According to r²SCAN+D3(BJ), rhombohedral Li3Ga2(0001) surface (R-3m, no. 166) (9.2 Å slab) has a surface energy of 2.2 J/m2. At the PW91 level, bcc Au(110) surface (9.2 Å slab) (remark: doubtful: it includes the strain energy of another functional's geometry) shows a surface energy of 0.6 J/m2. When Au (fcc, Fm-3m) is measured, the mean surface energy is 1.4 J/m². According to PBE, the (100) surface of SmPtSi3 (I4mm) (4.3 Å film) has a surface energy of 1.0 J/m2. According to MACE-MPA-0+D3(BJ) (machine-learned potential), wurtzite InAs(11-20) surface (P63mc, no. 186) (4.4 Å slab) has a surface energy of 0.6 J/m2. In experiments on InAs (F-43m), the surface energy is 0.43 J/m² (single crystal, (110) face, indentation). At the r2SCAN level, tetragonal ThRhSi3(100) surface (I4mm, no. 107) (8.5 Å slab) shows a surface energy of 1.3 J/m2. According to SevenNet-0 (machine-learned potential), the (11-20) surface of SrGa2H2 (P-3m1) (4.4 Å film) has a surface energy of 0.6 J/m2. At the r²SCAN+SOC level, tetragonal PdPb2(101) surface (I4/mcm, no. 140) (9.1 Å slab) (remark: doubtful: it includes the strain energy of another functional's geometry) shows a surface energy of 0.5 J/m2. At the MACE-MPA-0 (machine-learned potential) level, the (10-10) surface of CrMnTe2 (P-3m1) (14.2 Å film) shows a surface energy of 0.4 J/m2. At the PBE level, the (001) surface of Co3Cu2 (C2/m) (11.8 Å film) (remark: doubtful: it includes the strain energy of another functional's geometry) shows a surface energy of 2.4 J/m2. At the PBE level, rhombohedral V2CSi(11-20) surface (R-3m, no. 166) (4.3 Å slab) (remark: doubtful: it includes the strain energy of another functional's geometry) shows a surface energy of 2.3 J/m2. At the LDA level, orthorhombic RuRhCoAl3(010) surface (Amm2, no. 38) (10.3 Å slab) (remark: doubtful: it includes the strain energy of another functional's geometry) shows a surface energy of 2.6 J/m2. According to LDA, the (001) surface of ZrTi2N3 (Immm) (18.4 Å film) (remark: doubtful: it includes the strain energy of another functional's geometry) has a surface energy of 3.2 J/m2. At the AM05 level, rhombohedral Li2TaNbO6(11-20) surface (R-3, no. 148) (5.2 Å slab) (remark: doubtful: it includes the strain energy of another functional's geometry) shows a surface energy of 0.9 J/m2. According to PBEsol, CuAu-type NiPt(110) surface (3.8 Å slab) has a surface energy of 2.4 J/m2. According to LDA, monoclinic Cd2Hg3ZnTe6(010) surface (Cm, no. 8) (20.2 Å slab) has a surface energy of 0.3 J/m2. According to optB88-vdW, rhombohedral ordered In0.4Ga0.6As(11-20) surface (R3m, no. 160) (8.3 Å slab) (remark: doubtful: it includes the strain energy of another functional's geometry) has a surface energy of 0.6 J/m2.